Calculated properties

We ran r²SCAN+rVV10 shifted to the HSE06 gap on C18H16Br2N4 (space group P21/c) and found that its refractive index for 589 nm light polarised parallel to the b-axis is 1.66, its refractive index at 589 nm for light polarized at 39° to a is 1.82 and its n at 589 nm along the indicatrix axis 30° from the crystallographic c axis is 3.15.

When Na2SrOsCl8 (space group P2/m, monoclinic) is calculated with r²SCAN+rVV10 shifted to the HSE06 gap, the refractive index for 589 nm light polarised parallel to the b-axis is 1.86, the refractive index at 589 nm for light polarized at 38° to a is 1.86 and the n at 589 nm along the indicatrix axis 38° from the crystallographic c axis is 2.01.

We ran r²SCAN+rVV10 shifted to the HSE06 gap on Cs4K2BiP (space group P-6m2, hexagonal) and found that its n_⊥c (λ = 589 nm) is 0.92 and its refractive index along the c axis at 589 nm is 2.65.

We ran r²SCAN+U shifted to the HSE06 gap on BaLa3Cr3TiO12 (space group P2/c, monoclinic) and found that its refractive index at 589 nm for light polarized at 42° to a is 2.28, its n at 589 nm along the indicatrix axis 42° from the crystallographic c axis is 2.30 and its refractive index for 589 nm light polarised parallel to the b-axis is 2.31.

We ran r²SCAN shifted to the HSE06 gap on ZrTiO4 (space group P1, triclinic) and found that its refractive index n for 589 nm light polarised nearly perpendicular to (010) is 2.22, its n at 589 nm along the indicatrix axis 28° from the crystallographic c axis is 2.32 and its refractive index at 589 nm for light polarized at 30° to a is 2.36.

When Zn3Fe8GaO16 (space group Pm, monoclinic) is calculated with r²SCAN+U shifted to the HSE06 gap, the index of refraction at 589 nm approximately perpendicular to the bc-plane is 2.21, the refractive index for 589 nm light polarised parallel to the b-axis is 2.36 and the n at 589 nm along the indicatrix axis 3° from the crystallographic c axis is 2.37.

When KTeOF3 (space group P21) is calculated with r²SCAN shifted to the HSE06 gap, the refractive index for 589 nm light polarised parallel to the b-axis is 1.55, the refractive index at 589 nm for light polarized at 26° to a is 1.56 and the n at 589 nm along the indicatrix axis 36° from the crystallographic c axis is 1.61.

We ran r²SCAN+rVV10 shifted to the HSE06 gap on HgReO4 (space group P2_1/c, monoclinic) and found that its refractive index at 589 nm for light polarized at 19° to a is 2.18, its refractive index for 589 nm light polarised parallel to the b-axis is 2.26 and its n at 589 nm along the indicatrix axis 37° from the crystallographic c axis is 2.32.

When Cr(NH3)4(OH)Cl2·2H2O (space group P-1, triclinic) is calculated with r²SCAN+U+rVV10 shifted to the HSE06 gap, the index of refraction at 589 nm approximately perpendicular to the bc-plane is 1.61, the n at 589 nm along the indicatrix axis 24° from the crystallographic c axis is 1.63 and the refractive index for 589 nm light polarised at an angle of 27° to the b-axis is 1.63.

We ran r²SCAN+rVV10 shifted to the HSE06 gap on C18H16Cl2N2O10 (space group P-1, triclinic) and found that its refractive index at 589 nm for light polarized at 17° to a is 1.54, its n at 589 nm along the indicatrix axis 42° from the crystallographic c axis is 1.88 and its refractive index for 589 nm light polarised at an angle of 19° to the b-axis is 1.95.

When C28H24CoN6O8 (space group P-1, triclinic) is calculated with r²SCAN+rVV10 shifted to the HSE06 gap, the n at 589 nm along the indicatrix axis 33° from the crystallographic c axis is 1.62, the refractive index for 589 nm light polarised at an angle of 39° to the b-axis is 1.68 and the refractive index at 589 nm for light polarized at 31° to a is 1.92.

When MgAs2Se4 (space group C2/m, monoclinic) is calculated with r²SCAN shifted to the HSE06 gap, the index of refraction at 589 nm approximately perpendicular to the bc-plane is 4.23, the n at 589 nm along the indicatrix axis 3° from the crystallographic c axis is 5.34 and the refractive index for 589 nm light polarised parallel to the b-axis is 5.88.

When C12H8Eu2N4O14 (space group C2/c, monoclinic) is calculated with r²SCAN+rVV10 shifted to the HSE06 gap, the n_a(589 nm) is 1.64, the refractive index for 589 nm light polarised parallel to the b-axis is 1.78 and the n(589 nm, E ⊥ ab) is 1.88.

We ran r²SCAN shifted to the HSE06 gap on Sr2Bi2O5 (space group P2_1/c, monoclinic) and found that its index of refraction at 589 nm approximately perpendicular to the bc-plane is 2.18, its refractive index for 589 nm light polarised parallel to the b-axis is 2.23 and its n at 589 nm along the indicatrix axis 9° from the crystallographic c axis is 2.37.

When Pb2(OH)2BrCl (space group Cm) is calculated with r²SCAN shifted to the HSE06 gap+SOC, the n(589 nm, E ⊥ ab) is 2.12, the refractive index for 589 nm light polarised parallel to the b-axis is 2.24 and the n_a(589 nm) is 2.41.

When C12H9Cl2CuN3S (space group Cc) is calculated with r²SCAN+rVV10 shifted to the HSE06 gap, the n at 589 nm along the indicatrix axis 37° from the crystallographic c axis is 2.03, the refractive index for 589 nm light polarised parallel to the b-axis is 2.20 and the refractive index at 589 nm for light polarized at 11° to a is 2.32.